Simulation summary

Within vdW-DF2, PdKRbBr3Cl (space group Pm, #6) (remark: doubtful) is found to have a hole mass (harmonic mean over directions) of 3.403 m_e.

PdRu3Zr2Si3 (space group Amm2, #38) was studied in DFT-PBEsol, where its volume equals 14.9 Å³/atom.